DFT results

PBE+D3(BJ) gives a 2D form of Cu2WP2Cl2 (Fmm2) (2-layer stack) (remark: doubtful) a valence band maximum below the vacuum level of 3.8 eV.
RPBE predicts that the (11-20) ordered Mg0.25Zn0.75S surface (P3m1) (d_slab = 7.7 Å) has a valence band maximum below the vacuum level of 6.2 eV.